Calculated properties

Compound	Case	Functional	Remark	Transition-state energy referenced to the reactants at infinite separation [eV]	Activation energy Ea referenced to the adsorbed state [eV]	TS energy on the inhibited surface relative to that on the uninhibited surface, each at its best site [eV]	Reaction energy with the products still adsorbed, referenced to the separated reactants [eV]
amorphous SiO2 with 4.1 OH per nm²	reaction O-H* + Mo(cht)(CO)3 → O-Mo(CO)3(cht·H)* (Mo(cht)(CO)3 = tricarbonyl(cycloheptatriene)molybdenum) at a full inhibitor layer of butylphosphonic acid (bound by BuPO3H2 + OH* → PC4H10O3* + H2O; 3.4 per nm²), less one molecule per cell,, 1.45 nm² cell	rev-vdW-DF2//r²SCAN+rVV10	not checked against measurements; one patch of a glass that a learned potential made; the slab has a lower form	0.76	1.34	0.71	0.76